## Ga3Al2P4Sb [Imm2]
r2SCAN meta-GGA results
remark: doubtful
hole mass (harmonic mean over directions): 0.381 m_e

## rhombohedral B₂PAs [#160], -2.4% equibiaxial strain in (101̄0)
r²SCAN-L results
hole mass (harmonic mean over directions): 0.253 m_e
energy relative to the unstrained cell: 19.08 meV/atom
mean in-plane stress, positive in tension: -10.22 GPa

## monoclinic Cu₂MgSiTe₃S [#7]
mBJ results
remark: doubtful
hole mass (harmonic mean over directions): 0.707 m_e

## monoclinic C₄H₂N₁₀O₇ [#7], under 6 GPa
rVV10 results
hole mass (harmonic mean over directions): 2.780 m_e

## triclinic C₂H₁₈CdN₂O₁₂S₂ [#2]
r²SCAN+D3(BJ) results
remark: doubtful
hole mass (harmonic mean over directions): 3.841 m_e

## orthorhombic SiCl₂F₃I [#64], under 2 GPa
N12 results
hole mass (harmonic mean over directions): 1.226 m_e

## rhombohedral Pb₂STe [#160], +1% equibiaxial strain in (0001)
r2SCAN meta-GGA results
remark: doubtful
hole mass (harmonic mean over directions): 0.149 m_e

## CsGeN [P4/nmm]
r²SCAN-L results
hole mass (harmonic mean over directions): 2.382 m_e

## hcp argon [#194]
HSE06+D3 results
remark: doubtful
hole mass (harmonic mean over directions): 3.725 m_e

## tetragonal magnesium germanium arsenide (MgGeAs₂) [#122], +1.2% equibiaxial strain in (100)
r2SCAN meta-GGA results
hole mass (harmonic mean over directions): 0.194 m_e
energy relative to the unstrained cell: 1.792 meV/atom
mean in-plane stress, positive in tension: 1.000 GPa

## triclinic C₃H₆N₈ [#2], under 0.5 GPa
HSE06+D3(BJ) results
remark: doubtful
hole mass (harmonic mean over directions): 2.545 m_e

## monoclinic KSb [#14]
DFT (PBEsol) results
hole mass (harmonic mean over directions): 1.340 m_e

## rhombohedral SiGeSb₂Se₆ [#148], ordered, space group R3̄, 100% unlike pairs
r²SCAN+D3(BJ) results
hole mass (harmonic mean over directions): 0.507 m_e
energy relative to the R3 order: 0.079 meV/atom

## beta-aluminum titanate
r2SCAN meta-GGA results
hole mass (harmonic mean over directions): 1.053 m_e

## monoclinic GaInTeS [#8], ordered, space group Cm, 50% unlike pairs
DFT-LDA results
remark: doubtful
hole mass (harmonic mean over directions): 0.354 m_e

## monoclinic gallium telluride [#12]
rev-vdW-DF2 results
hole mass (harmonic mean over directions): 0.220 m_e
observed: hole mass 1.34 m_e (monoclinic)